formula; system; method; remark; out-of-plane electric field in the film (negative if it opposes the polarization) [MV/cm]
(001)-oriented polar orthorhombic Hf0.5Zr0.5O2 (space group Pca2_1) between short-circuited titanium-terminated TiN(111) electrodes; 8 cation planes thick, ordered alloy, rock-salt TiN strained to fit the film, abrupt single-domain model, polarization counted from cubic fluorite, with Hf in place of all the outermost cations at its top interface, polarized away from the top interface; r2SCAN+rVV10; "not checked against measurements; the film became distorted at an interface"; -2.6
shorted parallel-plate capacitor made of (0001)-oriented WZ Al0.67Sc0.33N and (111)-oriented, titanium-terminated TiN electrodes; 8 cation planes thick, ordered alloy with zigzag chains of the rarer cation, rock-salt TiN strained to fit the film, single domain, with Ga in place of all the outermost cations at its top interface, polarized away from the top interface; RPBE on r2SCAN+rVV10 geometries; "not checked against measurements; the electrode is strained by up to 5.6%; an interface reacted; carriers spilled into the film in r2SCAN+rVV10, so barriers and fields reflect a pinned band edge, not the interface"; 14.0
Mo/o-Hf0.5Zr0.5O2/Mo stack in short circuit ((001)-oriented Pca2_1 film, (110)-oriented metal); 8 cation planes thick, ordered alloy, bcc Mo strained to fit the film, abrupt single-domain model, polarization counted from cubic fluorite, with Mg in place of all the outermost cations and 1 O removed for each outermost cation at its top interface, polarized away from the top interface; LDA on r2SCAN+rVV10 geometries; "not checked against measurements; the film became distorted at an interface"; -6.0